Computed values

Within mBEEF, Hf2TiTaS2Te5Se (Pm, No. 6) (remark: doubtful: it includes the strain energy of another functional's geometry) is found to have an energy of mixing from Hf3TaS2Te5Se and Ti3TaS2Te5Se in the Pm structure of -7.720 meV/atom.